r2SCAN shifted to the HSE06 gap predicts that K2CdCr2O8·2H2O in P-1 has a direct absorption edge (α = 1 μm⁻¹) of 4.30 eV, a calculated onset energy in excess of the band gap Eg of 0.16 eV, a direct absorption edge (α = 10 μm⁻¹) of 4.39 eV, an absorption coefficient at 589 nm from direct transitions of 0.00 per μm and an ideal solar cell efficiency for a 0.5 μm thick absorber with direct absorption only of 0.0 %.
r2SCAN+rVV10 shifted to the HSE06 gap gives NaAgGa2Cl8 in P-3, trigonal a direct absorption edge (α = 1 μm⁻¹) of 5.13 eV, a calculated onset energy in excess of the band gap Eg of 0.64 eV, a direct absorption edge (α = 10 μm⁻¹) of 5.65 eV, an absorption coefficient at 589 nm from direct transitions of 0.00 per μm and an ideal solar cell efficiency for a 0.5 μm thick absorber with direct absorption only of 0.0 %.
r2SCAN+rVV10 shifted to the HSE06 gap predicts that GeSeCl2 in Pnna, orthorhombic has a direct absorption edge (α = 1 μm⁻¹) of 3.51 eV, a calculated onset energy in excess of the band gap Eg of 0.05 eV, a direct absorption edge (α = 10 μm⁻¹) of 3.67 eV, an absorption coefficient at 589 nm from direct transitions of 0.00 per μm and an ideal solar cell efficiency for a 0.5 μm thick absorber with direct absorption only of 1.2 %.
r2SCAN shifted to the HSE06 gap predicts that TlBa2(OH)7 in C2/c, monoclinic has a direct absorption edge (α = 1 μm⁻¹) of 4.57 eV, a calculated onset energy in excess of the band gap Eg of 0.46 eV, a direct absorption edge (α = 10 μm⁻¹) of 5.19 eV, an absorption coefficient at 589 nm from direct transitions of 0.00 per μm and an ideal solar cell efficiency for a 0.5 μm thick absorber with direct absorption only of 0.0 %.
r2SCAN shifted to the HSE06 gap predicts that Cs2CeGe3O9 in P6_3/m, hexagonal has a direct absorption edge (α = 1 μm⁻¹) of 4.50 eV, a calculated onset energy in excess of the band gap Eg of 0.19 eV, a direct absorption edge (α = 10 μm⁻¹) of 4.59 eV, an absorption coefficient at 589 nm from direct transitions of 0.00 per μm and an ideal solar cell efficiency for a 0.5 μm thick absorber with direct absorption only of 0.0 %.
r2SCAN shifted to the HSE06 gap + SOC predicts that LiBiGe2O6 in C2/c, monoclinic has a direct absorption edge (α = 1 μm⁻¹) of 3.91 eV, a calculated onset energy in excess of the band gap Eg of 0.15 eV, a direct absorption edge (α = 10 μm⁻¹) of 4.28 eV, an absorption coefficient at 589 nm from direct transitions of 0.00 per μm and an ideal solar cell efficiency for a 0.5 μm thick absorber with direct absorption only of 0.1 %.
r2SCAN+U shifted to the HSE06 gap predicts that CaCr(CO3)2 in P-1, triclinic has a direct absorption edge (α = 1 μm⁻¹) of 4.81 eV, a calculated onset energy in excess of the band gap Eg of 1.04 eV, a direct absorption edge (α = 10 μm⁻¹) of 4.96 eV, an absorption coefficient at 589 nm from direct transitions of 0.00 per μm and an ideal solar cell efficiency for a 0.5 μm thick absorber with direct absorption only of 0.1 %.
r2SCAN shifted to the HSE06 gap predicts that KSr2IO6 in P2_1/c, monoclinic has a direct absorption edge (α = 1 μm⁻¹) of 5.33 eV, a calculated onset energy in excess of the band gap Eg of 0.65 eV, a direct absorption edge (α = 10 μm⁻¹) of 6.10 eV, an absorption coefficient at 589 nm from direct transitions of 0.00 per μm and an ideal solar cell efficiency for a 0.5 μm thick absorber with direct absorption only of 0.0 %.
r2SCAN+rVV10 shifted to the HSE06 gap predicts that KAlH4P4O14 in P-1, triclinic has a direct absorption edge (α = 1 μm⁻¹) of 8.71 eV, a calculated onset energy in excess of the band gap Eg of 0.89 eV, a direct absorption edge (α = 10 μm⁻¹) of 9.71 eV, an absorption coefficient at 589 nm from direct transitions of 0.00 per μm and an ideal solar cell efficiency for a 0.5 μm thick absorber with direct absorption only of 0.0 %.
r2SCAN+rVV10 shifted to the HSE06 gap predicts that C10H10N4O3 in C2, monoclinic has a direct absorption edge (α = 1 μm⁻¹) of 3.55 eV, a calculated onset energy in excess of the band gap Eg of 0.12 eV, a direct absorption edge (α = 10 μm⁻¹) of 3.63 eV, an absorption coefficient at 589 nm from direct transitions of 0.00 per μm and an ideal solar cell efficiency for a 0.5 μm thick absorber with direct absorption only of 1.0 %.
r2SCAN shifted to the HSE06 gap + SOC predicts that Ca2BiSbO6 in R3, rhombohedral has a direct absorption edge (α = 1 μm⁻¹) of 3.69 eV, a calculated onset energy in excess of the band gap Eg of 0.35 eV, a direct absorption edge (α = 10 μm⁻¹) of 3.79 eV, an absorption coefficient at 589 nm from direct transitions of 0.00 per μm and an ideal solar cell efficiency for a 0.5 μm thick absorber with direct absorption only of 0.5 %.
r2SCAN+U shifted to the HSE06 gap gives MnS3O9 in Cc, monoclinic a direct absorption edge (α = 1 μm⁻¹) of 3.32 eV, a calculated onset energy in excess of the band gap Eg of 0.07 eV, a direct absorption edge (α = 10 μm⁻¹) of 4.30 eV, an absorption coefficient at 589 nm from direct transitions of 0.00 per μm and an ideal solar cell efficiency for a 0.5 μm thick absorber with direct absorption only of 0.9 %.
r2SCAN shifted to the HSE06 gap gives FrTaB2O6 in Pmn2_1, orthorhombic a direct absorption edge (α = 1 μm⁻¹) of 5.59 eV, a calculated onset energy in excess of the band gap Eg of 0.63 eV, a direct absorption edge (α = 10 μm⁻¹) of 5.82 eV, an absorption coefficient at 589 nm from direct transitions of 0.00 per μm and an ideal solar cell efficiency for a 0.5 μm thick absorber with direct absorption only of 0.0 %.
r2SCAN shifted to the HSE06 gap gives BaCaAgF7 in P21/c a direct absorption edge (α = 1 μm⁻¹) of 2.80 eV, a calculated onset energy in excess of the band gap Eg of 0.02 eV, a direct absorption edge (α = 10 μm⁻¹) of 3.06 eV, an absorption coefficient at 589 nm from direct transitions of 0.00 per μm and an ideal solar cell efficiency for a 0.5 μm thick absorber with direct absorption only of 4.3 %.
r2SCAN+rVV10 shifted to the HSE06 gap gives brushite CaHPO4·2H2O a direct absorption edge (α = 1 μm⁻¹) of 7.98 eV, a calculated onset energy in excess of the band gap Eg of 0.57 eV, a direct absorption edge (α = 10 μm⁻¹) of 9.04 eV, an absorption coefficient at 589 nm from direct transitions of 0.00 per μm and an ideal solar cell efficiency for a 0.5 μm thick absorber with direct absorption only of 0.0 %.
r2SCAN shifted to the HSE06 gap predicts that Ba2Cu7(AsO4)6 in P-1, triclinic has a direct absorption edge (α = 1 μm⁻¹) of 3.68 eV, a calculated onset energy in excess of the band gap Eg of 0.06 eV, a direct absorption edge (α = 10 μm⁻¹) of 4.05 eV, an absorption coefficient at 589 nm from direct transitions of 0.00 per μm and an ideal solar cell efficiency for a 0.5 μm thick absorber with direct absorption only of 0.5 %.
r2SCAN shifted to the HSE06 gap predicts that In3Ga2F9 in R-3c, rhombohedral has a direct absorption edge (α = 1 μm⁻¹) of 4.44 eV, a calculated onset energy in excess of the band gap Eg of 0.21 eV, a direct absorption edge (α = 10 μm⁻¹) of 4.62 eV, an absorption coefficient at 589 nm from direct transitions of 0.00 per μm and an ideal solar cell efficiency for a 0.5 μm thick absorber with direct absorption only of 0.0 %.
r2SCAN+U shifted to the HSE06 gap gives sarcopside iron(II) phosphate a direct absorption edge (α = 1 μm⁻¹) of 3.97 eV, a calculated onset energy in excess of the band gap Eg of 0.04 eV, a direct absorption edge (α = 10 μm⁻¹) of 6.09 eV, an absorption coefficient at 589 nm from direct transitions of 0.00 per μm and an ideal solar cell efficiency for a 0.5 μm thick absorber with direct absorption only of 0.0 %.
r2SCAN shifted to the HSE06 gap predicts that Ca5Si2O8(CO3) in P2_1/c, monoclinic has a direct absorption edge (α = 1 μm⁻¹) of 6.88 eV, a calculated onset energy in excess of the band gap Eg of 0.49 eV, a direct absorption edge (α = 10 μm⁻¹) of 7.72 eV, an absorption coefficient at 589 nm from direct transitions of 0.00 per μm and an ideal solar cell efficiency for a 0.5 μm thick absorber with direct absorption only of 0.0 %.
r2SCAN shifted to the HSE06 gap gives NaGd(SO4)2·H2O in P3_221, trigonal a direct absorption edge (α = 1 μm⁻¹) of 7.77 eV, a calculated onset energy in excess of the band gap Eg of 0.02 eV, a direct absorption edge (α = 10 μm⁻¹) of 10.07 eV, an absorption coefficient at 589 nm from direct transitions of 0.00 per μm and an ideal solar cell efficiency for a 0.5 μm thick absorber with direct absorption only of 0.0 %.
r2SCAN shifted to the HSE06 gap gives RbGd(NH2)4 in C2/c a direct absorption edge (α = 1 μm⁻¹) of 4.14 eV, a calculated onset energy in excess of the band gap Eg of 0.14 eV, a direct absorption edge (α = 10 μm⁻¹) of 5.43 eV, an absorption coefficient at 589 nm from direct transitions of 0.00 per μm and an ideal solar cell efficiency for a 0.5 μm thick absorber with direct absorption only of 0.0 %.
r2SCAN shifted to the HSE06 gap + SOC predicts that PbCd2Br6 in C2/m, monoclinic has a direct absorption edge (α = 1 μm⁻¹) of 3.65 eV, a calculated onset energy in excess of the band gap Eg of 0.09 eV, a direct absorption edge (α = 10 μm⁻¹) of 3.93 eV, an absorption coefficient at 589 nm from direct transitions of 0.00 per μm and an ideal solar cell efficiency for a 0.5 μm thick absorber with direct absorption only of 0.7 %.
r2SCAN+U shifted to the HSE06 gap gives Mg2CrSbO6 in P2_1/m, monoclinic a direct absorption edge (α = 1 μm⁻¹) of 4.21 eV, a calculated onset energy in excess of the band gap Eg of 0.58 eV, a direct absorption edge (α = 10 μm⁻¹) of 4.77 eV, an absorption coefficient at 589 nm from direct transitions of 0.00 per μm and an ideal solar cell efficiency for a 0.5 μm thick absorber with direct absorption only of 0.0 %.
r2SCAN+rVV10 shifted to the HSE06 gap gives C12H12CuN10O6 in P-1, triclinic a direct absorption edge (α = 1 μm⁻¹) of 4.40 eV, a calculated onset energy in excess of the band gap Eg of 0.54 eV, a direct absorption edge (α = 10 μm⁻¹) of 4.44 eV, an absorption coefficient at 589 nm from direct transitions of 0.00 per μm and an ideal solar cell efficiency for a 0.5 μm thick absorber with direct absorption only of 0.0 %.